DFT results

At the DFT-LDA level, Cu₂YZn in Pnma (remark: doubtful: it includes the strain energy of another functional's geometry) shows a ΔH_f of -0.25 eV per atom.